Simulation summary

Calculations on CsCl-type PdIn (-0.8% uniaxial deformation along [110]) with r2SCAN yield a lowest q = 0 optical phonon frequency ν_opt (minus sign if imaginary) of 136.0 1/cm.
With PBEsol, we obtain for ordered Mg2PdSn0.5Ge0.5 (P-6m2) a formation energy from the elements of -0.45 eV per atom.